First-principles data

r2SCAN+rVV10 predicts that the reaction O-GeH3* + H2O → O-GeH2(OH)* + H2 (co-reactant's ligand exchange; following O-H* + Ge2H6 → O-GeH3* + GeH4; the grafted Ge is bonded to one O of the surface; GeH3 = germyl) on α-cristobalite SiO2(101) with 4.9 single silanols per nm² (1.63 nm² cell) has a position of the slab's highest filled level on the vacuum scale following the reaction and release of any volatile product of -7.86 eV, a lowest unoccupied energy level of the product slab with respect to vacuum, without any gaseous by-product of -1.43 eV and a change in outward dipole moment per cell from the pre-reaction to the post-reaction surface (any gaseous product removed) of -0.05 e Å.